DFT results

Ba2O5PbSr (P-42m) / hybrid DFT (HSE06) (remark: doubtful: the cell and its end members may not have kept one structure) / mixing enthalpy with respect to P-43m Ba3PbO5 and P-43m Sr3PbO5 3.632 meV/atom